First-principles data

- free-standing h-BN monolayer with one B vacancy, the 3 atoms bordering it swapped for O, plus one Rh adatom: RPBE on r2SCAN+rVV10 geometries (remark: the same calculation in r2SCAN+rVV10 missed its lab check) E_b at the lowest-energy site, relative to the free atom (positive = bound) 0.65 eV, E_TS − E_free atom for penetration through the sheet 0.71 eV, energy at the global minimum site vs. adatom on the pristine sheet -0.06 eV, energy difference between the penetration transition state and an adatom on the pristine sheet, positive if the transition state is higher 1.31 eV
- lone Pd adatom on suspended monolayer graphene with a Stone-Wales defect: HSE06+rVV10 on r2SCAN+rVV10 geometries (remark: the same calculation in r2SCAN+rVV10 missed its lab check) E_b at the lowest-energy site, relative to the free atom (positive = bound) 1.63 eV, energy at the global minimum site vs. adatom on the pristine sheet -0.44 eV
- Al adatom on a free-standing 1T-ZrS₂ monolayer containing a single top-layer S vacancy: HSE06+rVV10 on r2SCAN+rVV10 geometries (remark: the same calculation in r2SCAN+rVV10 missed its lab check) E_b at the lowest-energy site, relative to the free atom (positive = bound) 2.79 eV, E_TS − E_free atom for penetration through the sheet -0.96 eV, energy at the global minimum site vs. adatom on the pristine sheet -0.56 eV, energy difference between the penetration transition state and an adatom on the pristine sheet, positive if the transition state is higher 1.27 eV
- one Mn atom on free-standing monolayer 1H-WS2 with two neighbouring S vacancies in the upper face: rev-vdW-DF2 on r2SCAN+rVV10 geometries (remark: the same calculation in r2SCAN+rVV10 missed its lab check) E_b at the lowest-energy site, relative to the free atom (positive = bound) 3.25 eV, E_TS − E_free atom for penetration through the sheet 0.10 eV, energy at the global minimum site vs. adatom on the pristine sheet -2.81 eV, energy difference between the penetration transition state and an adatom on the pristine sheet, positive if the transition state is higher 0.54 eV
- single Co adatom on suspended graphene with a six-atom vacancy formed by removing one hexagonal ring: rev-vdW-DF2 on r2SCAN+rVV10 geometries (remark: the same calculation in r2SCAN+rVV10 missed its lab check) E_b at the lowest-energy site, relative to the free atom (positive = bound) 6.72 eV, energy at the global minimum site vs. adatom on the pristine sheet -5.94 eV
- single K atom on suspended 1H-MoS₂ monolayer with three S-column vacancies surrounding a single ring: r2SCAN+rVV10 (remark: this method missed its lab check) E_b at the lowest-energy site, relative to the free atom (positive = bound) 3.42 eV, E_TS − E_free atom for penetration through the sheet 1.76 eV, E_f at the lowest-energy site (μ_K = bulk K) -2.50 eV, formation energy of the pass-through transition state, referenced to bulk K 2.68 eV, energy at the global minimum site vs. adatom on the pristine sheet -1.48 eV, energy difference between the penetration transition state and an adatom on the pristine sheet, positive if the transition state is higher 3.70 eV
- Ir single atom + V_S(top) + V_S(bottom), same column, in free-standing 1H-WS₂ monolayer: HSE06+rVV10 on r2SCAN+rVV10 geometries (remark: the same calculation in r2SCAN+rVV10 missed its lab check) E_b at the lowest-energy site, relative to the free atom (positive = bound) 5.29 eV, E_TS − E_free atom for penetration through the sheet -2.89 eV, energy at the global minimum site vs. adatom on the pristine sheet -2.60 eV, energy difference between the penetration transition state and an adatom on the pristine sheet, positive if the transition state is higher -0.21 eV
- Sb adatom on a free-standing 1T-ZrS₂ monolayer containing a single top-layer S vacancy: RPBE on r2SCAN+rVV10 geometries (remark: the same calculation in r2SCAN+rVV10 missed its lab check; may not be converged) E_b at the lowest-energy site, relative to the free atom (positive = bound) 1.88 eV, E_TS − E_free atom for penetration through the sheet 1.38 eV, energy at the global minimum site vs. adatom on the pristine sheet -1.65 eV, energy difference between the penetration transition state and an adatom on the pristine sheet, positive if the transition state is higher 1.61 eV
- one sodium atom on an unsupported 1T-PtSe₂ monolayer with two selenium vacancies, one on each side, at the closest possible distance: r2SCAN+rVV10 (remark: this method missed its lab check) E_b at the lowest-energy site, relative to the free atom (positive = bound) 2.78 eV, E_TS − E_free atom for penetration through the sheet -1.07 eV, E_f at the lowest-energy site (μ_Na = bulk Na) -1.65 eV, formation energy of the pass-through transition state, referenced to bulk Na 0.06 eV, energy at the global minimum site vs. adatom on the pristine sheet -1.08 eV, energy difference between the penetration transition state and an adatom on the pristine sheet, positive if the transition state is higher 0.63 eV
- one Mn atom on free-standing graphene with a four-atom hole (one C and its three neighbours) whose 6 rim atoms each carry one H: HSE06+rVV10 on r2SCAN+rVV10 geometries (remark: the same calculation in r2SCAN+rVV10 missed its lab check) E_b at the lowest-energy site, relative to the free atom (positive = bound) 0.96 eV, E_TS − E_free atom for penetration through the sheet 0.48 eV, energy at the global minimum site vs. adatom on the pristine sheet -0.92 eV, energy difference between the penetration transition state and an adatom on the pristine sheet, positive if the transition state is higher 0.52 eV
- one Fe atom on free-standing graphene with a six-atom hole (one ring) whose 6 rim atoms each carry one F: RPBE on r2SCAN+rVV10 geometries (remark: the same calculation in r2SCAN+rVV10 missed its lab check; a lower state that displaces an atom of the sheet isn't counted) E_b at the lowest-energy site, relative to the free atom (positive = bound) 0.25 eV, energy at the global minimum site vs. adatom on the pristine sheet -0.27 eV
- one Ag atom on free-standing monolayer 1H-MoS2 with one S vacancy in the upper face: RPBE on r2SCAN+rVV10 geometries (remark: the same calculation in r2SCAN+rVV10 missed its lab check) E_b at the lowest-energy site, relative to the free atom (positive = bound) 1.47 eV, E_TS − E_free atom for penetration through the sheet 4.93 eV, energy at the global minimum site vs. adatom on the pristine sheet -1.31 eV, energy difference between the penetration transition state and an adatom on the pristine sheet, positive if the transition state is higher 5.09 eV
- Cs (single atom) / free-standing 1L h-BN with one V_N: RPBE on r2SCAN+rVV10 geometries (remark: the same calculation in r2SCAN+rVV10 missed its lab check) E_b at the lowest-energy site, relative to the free atom (positive = bound) 1.16 eV, E_TS − E_free atom for penetration through the sheet 8.96 eV, energy at the global minimum site vs. adatom on the pristine sheet -1.25 eV, energy difference between the penetration transition state and an adatom on the pristine sheet, positive if the transition state is higher 8.86 eV
- one Ni atom on free-standing monolayer 1H-MoTe2 with two Te vacancies, one in each face and as close as they can be: HSE06+rVV10 on r2SCAN+rVV10 geometries (remark: the same calculation in r2SCAN+rVV10 missed its lab check) E_b at the lowest-energy site, relative to the free atom (positive = bound) 3.08 eV, E_TS − E_free atom for penetration through the sheet -2.60 eV
- one cadmium atom on free-standing graphene with a single carbon vacancy whose 3 rim atoms are replaced by nitrogen: HSE06+rVV10 on r2SCAN+rVV10 geometries (remark: the same calculation in r2SCAN+rVV10 missed its lab check) E_b at the lowest-energy site, relative to the free atom (positive = bound) 1.30 eV, E_TS − E_free atom for penetration through the sheet 3.47 eV, energy at the global minimum site vs. adatom on the pristine sheet -1.12 eV, energy difference between the penetration transition state and an adatom on the pristine sheet, positive if the transition state is higher 3.64 eV
- one titanium atom on an unsupported 1H-WSe₂ monolayer with two neighbouring columns of selenium removed: rev-vdW-DF2 on r2SCAN+rVV10 geometries (remark: the same calculation in r2SCAN+rVV10 missed its lab check) E_b at the lowest-energy site, relative to the free atom (positive = bound) 5.21 eV, E_TS − E_free atom for penetration through the sheet -4.10 eV, energy at the global minimum site vs. adatom on the pristine sheet -3.46 eV, energy difference between the penetration transition state and an adatom on the pristine sheet, positive if the transition state is higher -2.35 eV
- one Ru atom on a free-standing graphene monolayer with a divacancy and 4 substitutional O at its rim: rev-vdW-DF2 on r2SCAN+rVV10 geometries (remark: the same calculation in r2SCAN+rVV10 missed its lab check) E_b at the lowest-energy site, relative to the free atom (positive = bound) 2.38 eV, energy at the global minimum site vs. adatom on the pristine sheet -0.55 eV
- one Cd atom on free-standing single-layer h-BN from which one hexagonal ring of six atoms is removed: r2SCAN+rVV10 (remark: this method missed its lab check) E_b at the lowest-energy site, relative to the free atom (positive = bound) 2.39 eV, E_f at the lowest-energy site (μ_Cd = bulk Cd) -1.07 eV, energy at the global minimum site vs. adatom on the pristine sheet -2.22 eV
- one Mo atom on free-standing monolayer 1H-WSe2 with two Se vacancies, one in each face and as close as they can be: r2SCAN+rVV10 (remark: this method missed its lab check) E_b at the lowest-energy site, relative to the free atom (positive = bound) 3.35 eV, E_TS − E_free atom for penetration through the sheet -1.49 eV, E_f at the lowest-energy site (μ_Mo = bulk Mo) 2.64 eV, formation energy of the pass-through transition state, referenced to bulk Mo 4.50 eV, energy at the global minimum site vs. adatom on the pristine sheet -2.63 eV, energy difference between the penetration transition state and an adatom on the pristine sheet, positive if the transition state is higher -0.77 eV
- single Fe atom on freestanding pristine monolayer 1H-TaS₂: r2SCAN+rVV10 on rev-vdW-DF2 geometries (remark: this method missed its lab check; noisy, as this method makes the sheet falsely magnetic) E_b at the lowest-energy site, relative to the free atom (positive = bound) 3.96 eV, E_TS − E_free atom for penetration through the sheet -1.11 eV
- single Zn atom on free-standing monolayer 1H-MoS₂ with a single Mo vacancy: rev-vdW-DF2 on r2SCAN+rVV10 geometries (remark: the same calculation in r2SCAN+rVV10 missed its lab check) E_b at the lowest-energy site, relative to the free atom (positive = bound) 2.79 eV, energy at the global minimum site vs. adatom on the pristine sheet -2.64 eV
- single Ru atom on free-standing monolayer 1H-MoSe₂ with a single Mo vacancy: RPBE on r2SCAN+rVV10 geometries (remark: the same calculation in r2SCAN+rVV10 missed its lab check) E_b at the lowest-energy site, relative to the free atom (positive = bound) 9.48 eV, energy at the global minimum site vs. adatom on the pristine sheet -7.58 eV
- isolated Pb atom on unsupported graphene with a 21.8° tilt GB made up of five- and seven-membered rings: RPBE on r2SCAN+rVV10 geometries (remark: the same calculation in r2SCAN+rVV10 missed its lab check) E_b at the lowest-energy site, relative to the free atom (positive = bound) 0.32 eV, E_TS − E_free atom for penetration through the sheet 8.82 eV, energy at the global minimum site vs. adatom on the pristine sheet -0.35 eV, energy difference between the penetration transition state and an adatom on the pristine sheet, positive if the transition state is higher 8.79 eV
- one Bi atom on free-standing graphene with a single C vacancy whose 3 rim atoms are replaced by N: HSE06+rVV10 on r2SCAN+rVV10 geometries (remark: the same calculation in r2SCAN+rVV10 missed its lab check) E_b at the lowest-energy site, relative to the free atom (positive = bound) 2.07 eV, E_TS − E_free atom for penetration through the sheet 3.75 eV, energy at the global minimum site vs. adatom on the pristine sheet -1.87 eV, energy difference between the penetration transition state and an adatom on the pristine sheet, positive if the transition state is higher 3.94 eV